Computed values

- (010) NbTe5 surface in Cmcm, No. 63: r2SCAN+D4 workfunction 4.36 eV
- CaGa2O4 in P21: HSE06 calculated band gap 4.79 eV
- Y2AgS in R-3m, No. 166: r²SCAN magnetic moment 0.00 μB/atom
- Ge2As2Te5 in P-3m1, No. 164: HSE06+D3 volume per atom 25.4 Å^3/atom
- (112) TiCo2B4 surface in Immm, No. 71: RPBE adsorption energy of atomic hydrogen at the GGA-RPBE level -0.44 eV, DFT-RPBE OH adsorption energy -0.74 eV, H adsorption energy minus OH adsorption energy (RPBE) 0.30 eV
- CsNa5Te3 in Cmcm, No. 63: r2SCAN+rVV10 elongation of the Wulff shape 1.03, flatness of the equilibrium crystal shape 1.281, proportion of the equilibrium particle surface occupied by the dominant facet type 33 %, surface energy weighted by Wulff facet area fractions 0.34 J/m2, formation energy of a 5-nanometer particle -1.029 eV/atom, Wulff crystal sphericity 0.91
- TaPd6Ag in P4/mmm, No. 123: r²SCAN enthalpy of formation -0.30 eV/atom
- Tc2FeSn3 in Cmmm: r²SCAN magnetic moment 0.00 μB/atom
- Ho2PoS2 in Immm: HSE06 (remark: 4f levels left out) calculated band gap 2.18 eV
- Bi14MoO24 in P1, No. 1, start: r²SCAN: GW (G₀W₀@r2SCAN) calculated band gap 4.12 eV
- (130) YPdAg surface in Cmcm, No. 63: r²SCAN specific surface energy 1.03 J/m2
- TbSbTe3 in R3m: the study of doping limits (r2SCAN+rVV10, against HSE06's band edges) n-type doping limit below the conduction band minimum 0.59 eV, p-type pinning energy relative to the VBM -0.18 eV, lesser of the p-type doping limit above E_V and the n-type doping limit below E_C -0.18 eV
- Fe3Ir8 in C2/m: r²SCAN largest atom-resolved magnetic moment 3.16 Bohr magnetons, magnetic polarization J 0.00 T, absolute value of the spin polarization at E_F 0.00 %, energy by which FM order is favored over the best competing order -68 meV per magnetic atom
- Rb2AgVS4 in Fddd, No. 70: r2SCAN+rVV10 modulus of elasticity in shear 10 GPa, Young modulus 25 GPa
- Be7Cd8SnGe16P32 in I-4, No. 82: r2SCANh calculated band gap 0.00 eV
- (001) YPt7Sb2 surface in I4/mmm, No. 139: RPBE adsorption energy of atomic hydrogen at the GGA-RPBE level -0.273 eV, DFT-RPBE CO adsorption energy -1.16 eV, H adsorption energy minus CO adsorption energy (RPBE) 0.89 eV